Calculated properties

- Ag1 Au5 Si1 in No. 123: PBEsol (remark: doubtful) D(E) averaged from about 0.2 eV below to about 0.2 eV above EF 0.338 states/eV per atom
- ZrSiCSn in P3m1: RPA@r²SCAN formation energy per atom 0.44 eV/atom
- ordered Mg0.75Cd0.25O in No. 47: r2SCAN a-axis length 3.060 Å, cell length b 4.381 Å, c 6.207 Å, density 4.976 g/cm^3, mean nearest-neighbour distance 2.122 Å, distance from magnesium to the closest atom in its first coordination shell 2.065 Å
- Ni1 Rh1 Zn2 in No. 225: mBEEF D(E) averaged from about 0.2 eV below to about 0.2 eV above EF 0.367 states/eV per atom, average Fermi velocity 5.434 10⁵ m/s